Computed values

## YCuZnGe₂ (I4mm)
PET-OMat-S (machine-learned potential) results
shear modulus (Hill average): 21.11 GPa
Young's modulus (Hill average): 58.24 GPa
elastic constant C11: 93.51 GPa
elastic constant C12: 79.46 GPa
elastic constant C13: 64.71 GPa
elastic constant C33: 120.9 GPa

## CaGe₂P₂ (R3̄m)
r2SCAN results
volume: 20.7 Å³/atom

## La₂Ni₄CuSi₃ (P4̄m2)
rSCAN results
density of states within about 0.2 eV of the Fermi level: 0.656 states/eV per atom

## ZrNbMn₂ (P4/mmm)
r2SCAN results
magnetic moment: 0.79 μB/atom

## MoPtGa (Cmmm)
r2SCAN results
calculated band gap: 0.00 eV

## Zn2Ga3AlO8 (R-3m), +3.6% shear strain between [1-100] and [0001]
mBJ results
electron effective mass: 0.36 m_e

## Cd₃MnS₃Se (Amm2), (001) in-plane biaxial strain of +1%
HSE06 results
calculated band gap: 1.88 eV

## HfTiCu3 (P4mm)
PBEsol results
formation energy: -0.13 eV/atom